Calculated properties

According to DFT (PBEsol), trigonal La1 Mg2 S3 [P-3m1] has a density of electronic states g(E) within roughly 0.2 eV on either side of the Fermi level of 0.282 states/eV per atom, a Voigt–Reuss–Hill shear modulus of 45.31 GPa, a Young's modulus E in the Hill approximation of 113.8 GPa, a C11 of 128.4 GPa, a C12 of 46.14 GPa and a C13 of 52.37 GPa.

At the DFT (r2SCAN) level, orthorhombic Ag1 Ru3 Ti4 [Pmmm] shows a density of electronic states g(E) within roughly 0.2 eV on either side of the Fermi level of 0.663 states/eV per atom.

According to DFT-LDA, ZrRu4Si3 [P4/mmm] (on the lattice of ZrRu4Al3) has a density of electronic states g(E) within roughly 0.2 eV on either side of the Fermi level of 0.216 states/eV per atom.

At the N12 level, rhombohedral Au3 Y2 Zn1 [R-3m] shows a density of electronic states g(E) within roughly 0.2 eV on either side of the Fermi level of 0.667 states/eV per atom.

At the PBEsol+SOC level, Zr2InAl [Cmmm] shows a density of electronic states g(E) within roughly 0.2 eV on either side of the Fermi level of 0.723 states/eV per atom and a mean magnitude of the group velocity on the Fermi surface of 4.041 10⁵ m/s.

According to rSCAN, trigonal C2 Ta2 Ti1 W1 [P3m1] has a density of electronic states g(E) within roughly 0.2 eV on either side of the Fermi level of 0.210 states/eV per atom.

According to AM05+SOC, cubic Ba2 Sc1 Sr1 [F-43m] has a density of electronic states g(E) within roughly 0.2 eV on either side of the Fermi level of 1.524 states/eV per atom and a mean magnitude of the group velocity on the Fermi surface of 1.758 10⁵ m/s.

According to HISS, tetragonal Cu1 In2 Pd1 [P4/mmm] has a density of electronic states g(E) within roughly 0.2 eV on either side of the Fermi level of 0.226 states/eV per atom and a mean magnitude of the group velocity on the Fermi surface of 11.37 10⁵ m/s.

According to hybrid DFT (HSE06), trigonal Cd1 Sb2 [P-3m1] has a density of electronic states g(E) within roughly 0.2 eV on either side of the Fermi level of 0.379 states/eV per atom, a mean magnitude of the group velocity on the Fermi surface of 8.690 10⁵ m/s, a Voigt–Reuss–Hill shear modulus of 19.54 GPa, a Young's modulus E in the Hill approximation of 50.49 GPa, a C11 of 71.52 GPa and a C12 of 20.60 GPa.

According to optB88-vdW, tetragonal La1 N1 Ru2 Si2 [I4/mmm] (-3% [110] uniaxial strain) has a density of electronic states g(E) within roughly 0.2 eV on either side of the Fermi level of 0.320 states/eV per atom, an energy difference ΔE with respect to the unstrained lattice of 8.792 meV/atom and a uniaxial tensile stress (negative in compression) of -5.816 GPa.

At the vdW-DF-cx level, YRuP [P-62m] shows a density of electronic states g(E) within roughly 0.2 eV on either side of the Fermi level of 0.298 states/eV per atom.

According to DFT (PBEsol), cubic Co3 N1 Pt1 [Pm-3m] has a density of electronic states g(E) within roughly 0.2 eV on either side of the Fermi level of 1.022 states/eV per atom, a DOS spin polarization near E_F of -63.70 % and a largest single-site spin moment (m_max) of 1.484 μB.

According to HSE12+SOC, tetragonal Ca2 Ga1 N1 Pt1 [P4/mmm] has a density of electronic states g(E) within roughly 0.2 eV on either side of the Fermi level of 0.308 states/eV per atom.

According to DFT (r2SCAN), β-zirconium monosilicide (+1% biaxial strain parallel to (010)) has a density of electronic states g(E) within roughly 0.2 eV on either side of the Fermi level of 0.278 states/eV per atom, an energy difference ΔE with respect to the unstrained lattice of 3.639 meV/atom and an average in-plane stress (σ_xx + σ_yy)/2 (tensile > 0) of 3.229 GPa.

At the hybrid DFT (HSE06) level, orthorhombic Cr1 Pt4 V1 [Pmmm] (ε = +3% along [010], all other strain components zero) shows a density of electronic states g(E) within roughly 0.2 eV on either side of the Fermi level of 0.505 states/eV per atom and a DOS spin polarization near E_F of 22.22 %.

At the r2SCAN+SOC level, cubic B1 In1 Ta3 [Pm-3m] shows a density of electronic states g(E) within roughly 0.2 eV on either side of the Fermi level of 0.916 states/eV per atom.

At the DFT-LDA level, rhombohedral Cu1 Ir1 Sr1 Zn1 [R3m] shows a density of electronic states g(E) within roughly 0.2 eV on either side of the Fermi level of 0.446 states/eV per atom and a mean magnitude of the group velocity on the Fermi surface of 4.785 10⁵ m/s.

At the DFT (r2SCAN) level, hexagonal Cu1 Lu1 Sn1 [P63mc] shows a density of electronic states g(E) within roughly 0.2 eV on either side of the Fermi level of 0.128 states/eV per atom.

At the r2SCAN+rVV10 level, tetragonal Ba1 Co2 Sn2 [I4/mmm] shows a density of electronic states g(E) within roughly 0.2 eV on either side of the Fermi level of 0.856 states/eV per atom, a DOS spin polarization near E_F of -33.52 % and a largest single-site spin moment (m_max) of 1.629 μB.

At the DFT-LDA level, tetragonal Cu1 V3 Zn1 [I4mm] shows a density of electronic states g(E) within roughly 0.2 eV on either side of the Fermi level of 0.688 states/eV per atom.

At the rev-vdW-DF2 level, cubic Cu4 In1 Sr1 [F-43m] shows a density of electronic states g(E) within roughly 0.2 eV on either side of the Fermi level of 0.444 states/eV per atom.

At the HSE03 level, hexagonal As1 N2 Sb1 V4 [P-6m2] shows a density of electronic states g(E) within roughly 0.2 eV on either side of the Fermi level of 0.649 states/eV per atom.

At the hybrid DFT (HSE06) level, Sc2GeS [R-3m] (on the lattice of Sc2SiS) shows a density of electronic states g(E) within roughly 0.2 eV on either side of the Fermi level of 0.180 states/eV per atom and a mean magnitude of the group velocity on the Fermi surface of 6.344 10⁵ m/s.

At the hybrid DFT (HSE06) level, hexagonal N2 Ta1 Y1 [P63/mmc] shows a density of electronic states g(E) within roughly 0.2 eV on either side of the Fermi level of 0.015 states/eV per atom, a Voigt–Reuss–Hill shear modulus of 184.8 GPa, a Young's modulus E in the Hill approximation of 450.8 GPa, a C11 of 502.2 GPa, a C12 of 147.6 GPa and a C13 of 139.8 GPa.